DFT results

According to r2SCAN+rVV10, Nb_6 cluster on Ru(0001) fully covered with H occupying the fcc hollow sites (lowest flat-lying form) has a shortest Nb-Nb distance within the cluster of 2.65 Å, a shortest distance to a surface H atom of 1.95 Å, a net Bader charge on the cluster of 4.03 e, a net Hirshfeld spin moment on the cluster of 0.7 μB and an adhesion energy against the free cluster frozen in this shape (positive if bound) of 17.67 eV.
At the hybrid DFT (HSE06) level, a vacancy–Al defect pair (V_O–Al_La) in hexagonal La₂O₃ (charge -2, spin 1, on the O site with 4 La at a mean 2.39 Å, about C1 symmetry, nucleus: La with 6 O at 2.38 to 2.85 Å, 3.92 Å from the atom with the most spin) (remark: hardly checked against measurements for such a metal; the ground state is unsure; probably depends on the cell's size; the orbital term is left out, and may be large; the isotropic part lacks core polarization) shows a principal ¹³⁹La hyperfine value (smallest in size) of 27.1 MHz, a principal ¹³⁹La hyperfine value (middle in size) of 28.6 MHz and a principal ¹³⁹La hyperfine value (largest in size) of 48.8 MHz.